BLYP gives a sheet of ordered InBr0.25Cl0.75 (remark: doubtful: the cell and its end members may not have kept one structure) a mixing energy relative to isostructural InCl and InBr sheets of 4.137 meV/atom.